compound	functional	remark	result
GaGeTe(0001) (R-3m) on Ge4As2Te7(0001) (R-3m)	r2SCAN+rVV10	-	separation work 0.290 J/m²; shortest interfacial contact distance 4.03 Å; interfacial dipole energy -0.0470 eV
MgAg(100) (Pm-3m) on ZrO2(100) (Pca21)	r2SCAN+rVV10	this method failed a lab check: work of separation	separation work 1.28 J/m²